Simulation summary

| Crystal | Symmetry | Method | States at the Fermi level [per eV per atom] |
|---|---|---|---|
| palladium copper telluride Pd₅Cu₂Te | I4/mmm, No. 139 | r2SCAN meta-GGA | 0.34 |
| ordered Sr₀.₅Ca₀.₅Ni | Amm2, No. 38 | r2SCAN meta-GGA | 0.55 |
| BaCu4Zn9 | I4/mcm | r2SCAN meta-GGA | 0.42 |
| Y2Rh3ZnSi4 | P-4m2 | r2SCAN meta-GGA | 0.47 |